Formula & Space group & System & Method & Result \\
\hline
CsCl-type CaHg(110) surface & Pm$\bar{3}$m, cubic & 15.8 Å thin film & r2SCAN meta-GGA & mean distance to the nearest neighbour 3.222 Å; distance between the film's outermost nuclei 13.37 Å; shortest distance between two atoms 3.187 Å \\
CaLaZn & I4mm & (110) surface, 5.1 Å film & r2SCAN meta-GGA & mean distance to the nearest neighbour 3.012 Å; distance between the film's outermost nuclei 2.673 Å; shortest distance between two atoms 2.963 Å \\
NiZnAl4 & I41/amd & (110) surface, 10.2 Å film & r2SCAN meta-GGA & mean distance to the nearest neighbour 2.428 Å; distance between the film's outermost nuclei 8.516 Å; shortest distance between two atoms 2.372 Å \\
Pd7Cu5 & - & (100) film, about 7 Å thick ({10-10} on the underlying hexagonal axes), with Li for the outermost Cu & DFT (PBEsol) & mean distance to the nearest neighbour 2.536 Å; height between the outermost atoms 6.364 Å; distance from a replaced site to the nearest atom of the rest of the film 2.592 Å \\
Hf$_2$MoPtSi$_2$(110) surface & Pmn2$_1$, orthorhombic & 9.7 Å thin film & r2SCAN meta-GGA & mean distance to the nearest neighbour 2.539 Å; distance between the film's outermost nuclei 8.917 Å; shortest distance between two atoms 2.376 Å \\
YRuSn2 & - & (001) film, about 11 Å thick (on the ordered crystal's own axes), with Ga for the outermost Sn & DFT (PBEsol) & mean distance to the nearest neighbour 2.679 Å; height between the outermost atoms 9.896 Å; distance from a replaced site to the nearest atom of the rest of the film 2.481 Å \\
ZrSnS4 & P21 & (100) surface, 6.2 Å film & r2SCAN meta-GGA & mean distance to the nearest neighbour 2.396 Å; distance between the film's outermost nuclei 5.702 Å; shortest distance between two atoms 2.350 Å \\
Pd$_5$Zn(10$\bar{1}$0) surface & P$\bar{6}$2m, hexagonal & 4.1 Å thin film & r2SCAN meta-GGA & mean distance to the nearest neighbour 2.624 Å; distance between the film's outermost nuclei 2.628 Å; shortest distance between two atoms 2.560 Å \\